DFT results

Compound	Case	Theory	Remark	Log10 of the uptake rate on bare Si over that on Si3N4 (400 °C)	Log10 of the uptake rate on bare Si over that on Si3N4 (500 °C)
bare Si(100), with buckled dimers (p(2×2)) versus amorphous Si3N4 with 4.3 NH2 and 4.3 NH per nm²	initial uptake of BCl3 with no inhibitor, precursor partial pressure 10 Pa	transition-state theory on HSE06-D3(BJ)//r2SCAN+rVV10 (no better than guessing on published processes)	r2SCAN+rVV10 missed its lab check on sticking probabilities; first steps on ideal surfaces, not a film's selectivity; one patch of a glass that a learned potential made; the slab has a lower form; this approach missed its lab check on selectivity; uptake on bare Si may be too high	0.0	-0.9